{"compound": "(0 1 1) orthorhombic NiGe surface", "space_group": "Pnma", "method": "PET-MAD, on structures that it relaxed and DFT didn't", "remark": "on (011), S next to Ge and Ni, H to Ge", "energy of H2S's fragments side by side by a learned potential, which relaxed the structures [eV]": -1.06}